Computed values

Crystal & Space group & Case & Method & Remark & Calculated gap between filled and empty levels [eV] \\
\hline
Ga$_3$Al$_3$PAs$_5$ & P3m1, trigonal & Sn atom occupying an As lattice site (SnAs) (site 5 of 5), 6.67% Sn & PBEsol & doubtful: the moment doesn't fit the electron count, so bands are partly filled on this k-mesh & 0.000 \\
In$_3$GaTeSe$_3$ & P3m1, trigonal & - & PBEsol+D3(BJ) & - & 0.107 \\
BaPbZr$_2$O$_6$ & Amm2, orthorhombic & neutral O vacancy (VO) (6-fold site), 30-atom cell & revTPSS & doubtful & 0.207 \\
WMo2Si6 & C222 & Ta substituting for W, 1 in 4 & PBE & - & 0.000 \\